Calculated properties

r2SCAN+rVV10 on r2SCAN geometries predicts that an extra La atom in amorphous GeO2 (charge 0, mean over cells' lowest sites) (remark: not checked against measurements; a learned potential made the glass; charge or spin leaves the guest in some cells) has a heat of solution relative to bulk La of -5.11 eV and a solution energy relative to a free La atom of -9.32 eV.
r2SCAN+rVV10 predicts that one NO molecule in a-TiSi₂O₆ (at one cell's lowest site, centred 2.79 Å from the nearest atom of the undisturbed glass, closest contact N to Ti 2.64 Å) (remark: not checked against measurements; a learned potential made the glass; the search can miss sites where the gas takes an electron or reacts) has a ΔE_sol (free gas → dissolved state, negative if exothermic) of -0.45 eV and an E_sol(with ZPE) − E_sol(without ZPE) of 0.04 eV.
RPBE on r2SCAN geometries predicts that Ga replacing Mo in cubic Mo₃Al (#223) (remark: not checked against measurements) has a defect formation energy of dissolved Ga, chemical potentials fixed by bulk Ga and bulk Mo of 1.29 eV.
PBEsol on r2SCAN geometries predicts that Ni replacing Al in cubic OsAl (#221) (rich limits set by the pure elements or spontaneous vacancies, ignoring other compounds) (remark: not checked against measurements) has a heat of solution of bulk nickel at the Os-rich limit of 0.68 eV and a heat of solution of bulk nickel at the Al-rich limit of 1.39 eV.
r²SCAN gives Rh interstitial in a-ZnSnO₃ (charge +3, Fermi level at mid-gap, mean over cells' lowest sites) (remark: not checked against measurements; a learned potential made the glass) a heat of solution relative to bulk Rh of -0.52 eV and a solution energy relative to a free Rh atom of -5.92 eV.
optB86b-vdW on r2SCAN geometries gives Pd replacing Ta in tetragonal TiTaN₂ (#141) (an ordered alloy) (remark: not checked against measurements) a defect formation energy of dissolved Pd, chemical potentials fixed by bulk Pd and bulk Ta of 3.68 eV.
RPBE on rescaled r2SCAN geometries predicts that Br in an interstitial position in cubic Pd (palladium) (#225) (most stable site, Br next to 6 Pd, Br taken from HBr with release of H2) (remark: not checked against measurements; run without spin, though r2SCAN would give the crystal moments; the small cell strains the interstitial, raising its energy) has a solution energy without ZPE correction of 4.50 eV and a ZPE-corrected solution energy (ZPE from r2SCAN) of 4.52 eV.
HSE06 on r2SCAN geometries gives Fe interstitial in a-HfO₂ (charge 0, mean over cells' lowest sites) (remark: not checked against measurements; a learned potential made the glass; charge or spin leaves the guest in some cells; the glass settled further in some cells; this method may prefer other sites) a solution energy relative to a free Fe atom of -1.28 eV.
optB86b-vdW on r2SCAN geometries predicts that Re on Ru's site in Ru2Al3 (I4/mmm) (remark: not checked against measurements) has a defect formation energy of dissolved Re, chemical potentials fixed by bulk Re and bulk Ru of 1.80 eV.
r²SCAN gives Fe replacing W in trigonal W₂C (tungsten semicarbide) (#162) (remark: not checked against measurements) a defect formation energy of dissolved Fe, chemical potentials fixed by bulk Fe and bulk W of 0.48 eV.
r²SCAN predicts that Os in an interstitial position in orthorhombic RhSi (rhodium monosilicide) (#62) (remark: not checked against measurements; it pushes an atom of Rh off its site) has a dissolution energy of Os, referenced to bulk Os of 3.59 eV.
PBEsol on r2SCAN geometries predicts that Zn on Ir's site in IrO2 (P42/mnm) (rich limits set by the pure elements or spontaneous vacancies, ignoring other compounds) (remark: not checked against measurements) has a heat of solution of bulk zinc at the Ir-rich limit of -1.00 eV and a heat of solution of bulk zinc at the O-rich limit of -3.65 eV.
r²SCAN predicts that Mg replacing Mo in orthorhombic Mo₂C (molybdenum hemicarbide) (#60) (remark: not checked against measurements) has a defect formation energy of dissolved Mg, chemical potentials fixed by bulk Mg and bulk Mo of 0.58 eV.
RPBE on r2SCAN geometries predicts that Zr replacing Hf in cubic HfN (hafnium mononitride) (#225) (rich limits set by the pure elements or spontaneous vacancies, ignoring other compounds) (remark: not checked against measurements) has a heat of solution of bulk zirconium at the Hf-rich limit of -0.59 eV and a heat of solution of bulk zirconium at the N-rich limit of -1.36 eV.
r²SCAN predicts that Hf replacing Ta in tetragonal Ta₄N₅ (#87) (remark: not checked against measurements) has a defect formation energy of dissolved Hf, chemical potentials fixed by bulk Hf and bulk Ta of -1.47 eV.
RPBE on r2SCAN geometries predicts that Ca replacing Ni in orthorhombic NiSi (nickel monosilicide) (#62) (rich limits set by the pure elements or spontaneous vacancies, ignoring other compounds) (remark: not checked against measurements) has a heat of solution of bulk calcium at the Ni-rich limit of 4.04 eV and a heat of solution of bulk calcium at the Si-rich limit of 3.11 eV.
RPBE on r2SCAN geometries gives K replacing Al in cubic PtAl₂ (platinum dialuminide) (#225) (rich limits set by the pure elements or spontaneous vacancies, ignoring other compounds) (remark: not checked against measurements) a heat of solution of bulk potassium at the Pt-rich limit of 2.47 eV and a heat of solution of bulk potassium at the Al-rich limit of 3.79 eV.
r²SCAN predicts that Zr replacing Si in hexagonal NbSi₂ (niobium disilicide) (#180) (remark: not checked against measurements) has a defect formation energy of dissolved Zr, chemical potentials fixed by bulk Zr and bulk Si of 1.86 eV.
PBEsol on r2SCAN geometries gives Bi interstitial in a-Ni₅₀Ta₅₀ (relaxed from the largest voids, mean over sites) (remark: not checked against measurements; a learned potential made the glass) a heat of solution relative to bulk Bi of 2.33 eV and a dissolution energy at the saddle point of the lowest-barrier hop, relative to bulk Bi of 3.96 eV.
r2SCAN+rVV10 on r2SCAN geometries gives an extra Cr atom in hydrogenated amorphous silicon carbonitride (SiCN:H) with 39% H (charge +2, Fermi level at mid-gap, mean over cells' lowest sites) (remark: not checked against measurements; the glass is a bond-switching model; the glass settled further in some cells) a heat of solution relative to bulk Cr of 3.19 eV and a solution energy relative to a free Cr atom of -0.56 eV.
r2SCAN+rVV10 predicts that one triplet O2 molecule in a-CaMgSi₂O₆ (at one cell's lowest site, centred 2.03 Å from the nearest atom of the undisturbed glass, closest contact O to O 2.62 Å) (remark: not checked against measurements; a learned potential made the glass; bonds of the glass change; the search can miss sites where the gas takes an electron or reacts) has a ΔE_sol (free gas → dissolved state, negative if exothermic) of 0.29 eV and an E_sol(with ZPE) − E_sol(without ZPE) of 0.05 eV.
PBEsol on r2SCAN geometries gives Zn replacing N in orthorhombic MoN (molybdenum mononitride) (#62) (remark: not checked against measurements; the perfect host can distort, which makes this less sure) a dissolution energy of Zn with bulk Zn and N₂ as reference states of 5.22 eV.
r2SCAN+rVV10 on rescaled r2SCAN geometries predicts that F trapped at a vacancy of Zr in ZrB2 (P6/mmm) (F next to 1 B, including the vacancy's formation, F taken from F2 gas, removed Zr referred to the pure element) (remark: not checked against measurements) has a solution energy without ZPE correction of 4.85 eV and a ZPE-corrected solution energy (ZPE from r2SCAN) of 4.89 eV.
optB86b-vdW on r2SCAN geometries predicts that vanadium replacing Si in hexagonal TaSi₂ (tantalum disilicide) (#180) (rich limits set by the pure elements or spontaneous vacancies, ignoring other compounds) (remark: not checked against measurements) has a heat of solution of bulk vanadium at the Ta-rich limit of 0.63 eV and a heat of solution of bulk vanadium at the Si-rich limit of 1.31 eV.
r²SCAN gives Rh interstitial in a-Ga₂O₃ (charge +1, Fermi level at mid-gap, mean over cells' lowest sites) (remark: not checked against measurements; a learned potential made the glass) a heat of solution relative to bulk Rh of 0.73 eV and a solution energy relative to a free Rh atom of -4.67 eV.
r²SCAN predicts that one S atom captured by the N monovacancy in hexagonal TaN (tantalum mononitride) (#189) (S next to 5 Ta and 2 N, including the vacancy's formation, S taken from H2S with release of H2, removed N referred to the pure element) (remark: not checked against measurements) has a solution energy without ZPE correction of 4.39 eV and a solution energy E_sol including zero-point energy of 4.35 eV.
r2SCAN on rescaled RPBE geometries gives interstitial C in Co (P63/mmc) (ferromagnetic, most stable site, C next to 6 Co, C taken from CH4 with release of H2) (remark: the same calculation in RPBE missed its lab check on heats of solution; this functional tends to overestimate metals' moments) a solution energy without ZPE correction of 2.50 eV and an E_sol incl. RPBE ZPE of 1.95 eV.
PBEsol on rescaled r2SCAN geometries gives Ar in an interstitial position in cubic Ni₃Si (trinickel silicide) (#221) (most stable site, Ar taken from Ar gas) (remark: not checked against measurements; the lowest interstitial has a host atom off its site, which may take a high barrier to reach; in the undisturbed crystal it would dissolve less, bind to vacancies more strongly and perhaps move faster; the small cell strains the interstitial, raising its energy) a solution energy without ZPE correction of 11.59 eV and a ZPE-corrected solution energy (ZPE from r2SCAN) of 11.63 eV.
RPBE on rescaled r2SCAN geometries gives O trapped at a vacancy of Si in NiSi2 (Fm-3m) (O next to 1 Si and 2 Ni, including the vacancy's formation, O taken from O2 gas, removed Si referred to the pure element) (remark: not checked against measurements) a solution energy without ZPE correction of -0.42 eV and a ZPE-corrected solution energy (ZPE from r2SCAN) of -0.39 eV.
PBEsol on r2SCAN geometries gives Sc replacing Nb in trigonal Nb₂N (niobium subnitride) (#162) (remark: not checked against measurements) a defect formation energy of dissolved Sc, chemical potentials fixed by bulk Sc and bulk Nb of -0.64 eV.
PBEsol on r2SCAN geometries predicts that Sb replacing Ru in cubic RuAl (ruthenium monoaluminide) (#221) (rich limits set by the pure elements or spontaneous vacancies, ignoring other compounds) (remark: not checked against measurements; may not be converged with the cell's size) has a heat of solution of bulk antimony at the Ru-rich limit of 1.50 eV and a heat of solution of bulk antimony at the Al-rich limit of 0.24 eV.
r²SCAN gives an extra Ir atom in amorphous ZrSiO4 (charge -1, Fermi level at mid-gap, mean over cells' lowest sites) (remark: not checked against measurements; a learned potential made the glass) a heat of solution relative to bulk Ir of 4.39 eV and a solution energy relative to a free Ir atom of -2.71 eV.